DFT results

r2SCAN+rVV10 run on P-3m1 CaZn2P2(0001) on I-42d CaGeN2(110) finished: work of separation (WoS) = 1.17 J m⁻², shortest nearest-neighbor distance across the interface = 1.97 Å, interface dipole = 0.96 eV
r2SCAN+rVV10 with HSE06 band edges run on P21/c ZrO2(110) on P212121 BaGeO3(001) finished: valence band discontinuity ΔEv (positive if higher in ZrO2) = 1.16 eV, conduction band discontinuity ΔEc (positive if higher in ZrO2) = 0.86 eV
r2SCAN run on PdSn on InGaP2(001) finished: interfacial energy = 0.80 J m⁻²
r2SCAN+rVV10 run on Cmcm BaPdS2(110) on P63/mmc CuScO2(10-10) finished: work of separation (WoS) = 0.42 J m⁻², shortest nearest-neighbor distance across the interface = 2.87 Å, interface dipole = -0.51 eV
r2SCAN+rVV10 run on P-4m2 InGaSb2(001) [zincblende (100)] with a F-43m AlSb(100) overlayer, coincidence cell 4 (remark: not checked against measurements) finished: valence band discontinuity ΔEv (positive if higher in AlSb) = -0.55 eV, conduction band discontinuity ΔEc (positive if higher in AlSb) = 0.85 eV
r2SCAN+rVV10 run on R-3m PtCoO2(01-12)/I41/amd NbBO4(100) (remark: this method failed a lab check: work of separation) finished: work of separation (WoS) = 1.10 J m⁻²
r2SCAN+rVV10 with HSE06 band edges run on C2/m In2Ge2O7(010) with a P3121 Se(10-10) overlayer finished: valence band discontinuity ΔEv (positive if higher in Se) = 2.03 eV, conduction band discontinuity ΔEc (positive if higher in Se) = -0.27 eV
r2SCAN with HSE06 band edges run on Ge(001) covered by Ir finished: Ec − EF at the interface = 0.75 eV, EF − Ev at the interface = -0.10 eV; vs experiment: Ir on Ge: Schottky barrier for electrons = 0.42 eV (300 K, n-type; average where reported values spread)
r2SCAN+rVV10 with HSE06 band edges run on R-3m UO2F2(0001) with a Fm-3m MgO(100) overlayer finished: valence band discontinuity ΔEv (positive if higher in MgO) = 2.46 eV, conduction band discontinuity ΔEc (positive if higher in MgO) = 4.84 eV
r2SCAN with HSE06's opening run on amorphous-SiO2/mostly crystalline HfO2 interface with an oxide layer of Ga and Zr in a 50:50 ratio (remark: a learned potential made the glass) finished: computed energy gap of the slab = 5.101 eV
HSE06 run on Y substituting for Co at the sevenfold-coordinated CoSi2(001)/Si(001) interface, areal density 1.69 × 10¹⁴ cm⁻² (remark: another sort of site lies lower; the contact is strongly strained; a lone dopant may differ; an idealized interface; the same calculation in r2SCAN failed its lab check) finished: ΔE_site (Co-substitutional, at interface, main interface site = 0) = 0.00 eV, energy of the interstitial configuration at the interface, measured from the primary interface site = -0.15 eV, ΔE (substituting for Co in bulk CoSi2, relative to the main interface site) = 4.42 eV
r2SCAN+rVV10 run on R3m MoS2(0001)/Pnnm RuAs2(001) finished: work of separation (WoS) = 0.74 J m⁻², shortest nearest-neighbor distance across the interface = 2.38 Å, interface dipole = 0.25 eV
r2SCAN+rVV10 with HSE06 band edges run on P-4m2 Si3Ge(210) [diamond structure (310)] with a R-3m RbSmS2(10-14) overlayer (remark: 4f levels left out) finished: valence band discontinuity ΔEv (positive if higher in RbSmS2) = -1.28 eV, conduction band discontinuity ΔEc (positive if higher in RbSmS2) = 0.99 eV
r2SCAN run on ScIr on AlN(000-1) finished: interfacial energy = 2.17 J m⁻²
r2SCAN run on crystalline WYN2/ZrO2 stack, with 4.5 O/nm² at the interface (remark: a learned potential made the glass; this method failed its lab check) finished: effective workfunction Φ_eff = 3.663 eV
r2SCAN with HSE06 band edges run on Si(110) covered by IrSi, with segregated C (remark: this method failed its lab check) finished: Ec − EF at the interface = 0.65 eV, EF − Ev at the interface = 0.47 eV